Calculations on TiVSn$_{2}$S$_{8}$ (P-3m1, trigonal) (under biaxial strain of -3.6% in the (0001) plane) with LDA yield a density of states within about 0.4 eV of the Fermi level of 0.310 states/eV per atom, a spin polarisation near the Fermi level of 36.50 % and a largest spin moment on one atom of 0.972 μB.
With optB88-vdW, we obtain for TaSn$_{2}$ (Fddd, orthorhombic) a density of states within about 0.4 eV of the Fermi level of 0.520 states/eV per atom.
Calculations on PdCu (Pnma) with mBEEF (remark: doubtful) yield a density of states within about 0.4 eV of the Fermi level of 0.702 states/eV per atom.
Calculations on GeSi5C5Sn (Pmm2) with HSE06 yield a density of states within about 0.4 eV of the Fermi level of 0.092 states/eV per atom.
Calculations on Ba4BiO6 (R-3c) (+1.2% biaxial strain in the (10-10) plane) with optPBE-vdW yield a density of states within about 0.4 eV of the Fermi level of 0.236 states/eV per atom.
With rev-vdW-DF2, we obtain for Sn$_{3}$TiTe$_{8}$ (C2/m, monoclinic) a density of states within about 0.4 eV of the Fermi level of 0.588 states/eV per atom.
Calculations on ScMnPb (Pnma, orthorhombic) with MVS yield a density of states within about 0.4 eV of the Fermi level of 0.679 states/eV per atom and a largest spin moment on one atom of 3.922 μB.
With MS2, we obtain for In$_{4}$Sn$_{4}$Bi$_{3}$Sb (P-43m, cubic) (external pressure of 2 GPa) (remark: doubtful) a density of states within about 0.4 eV of the Fermi level of 0.335 states/eV per atom.
With r²SCAN, we obtain for HfTaO$_{4}$ (C2/m, monoclinic) a density of states within about 0.4 eV of the Fermi level of 0.249 states/eV per atom.
With PBEsol, we obtain for Sc$_{6}$Se$_{5}$ (C2/m, monoclinic) a density of states within about 0.4 eV of the Fermi level of 0.582 states/eV per atom, a shear modulus (Hill average) of 37.76 GPa, a Young's modulus (Hill average) of 97.60 GPa, a Poisson's ratio (Hill average) of 0.292, a longitudinal speed of sound in a polycrystal of 5.139 km/s and a transverse speed of sound in a polycrystal of 2.784 km/s.
Calculations on cadmium germanium arsenide (Amm2, orthorhombic) with PBEsol yield a density of states within about 0.4 eV of the Fermi level of 0.277 states/eV per atom.
With r2SCAN+rVV10, we obtain for Hf3Nb2Se9Te (P3m1) (on the lattice of Hf3V2Se9Te) a density of states within about 0.4 eV of the Fermi level of 0.318 states/eV per atom.
Calculations on ordered Ge$_{1.25}$Si$_{1.75}$C (Pm, monoclinic) (+2% [001] uniaxial strain) with GFN1-xTB (tight binding) yield a density of states within about 0.4 eV of the Fermi level of 0.097 states/eV per atom.
Calculations on Ir4SiGe (Pmn21) (on the lattice of Co4SiGe) with HSE06 yield a density of states within about 0.4 eV of the Fermi level of 0.276 states/eV per atom.
Calculations on Pb$_{2}$Sn$_{3}$HgTe$_{6}$ (C2/m, monoclinic) with r²SCAN yield a density of states within about 0.4 eV of the Fermi level of 0.290 states/eV per atom.
Calculations on Ba$_{6}$Sr$_{5}$CaMg$_{4}$ (C2/m, monoclinic) (under biaxial strain of +1% in the (010) plane) with PBEsol yield a density of states within about 0.4 eV of the Fermi level of 1.295 states/eV per atom and a mean in-plane stress, positive in tension of 0.159 GPa.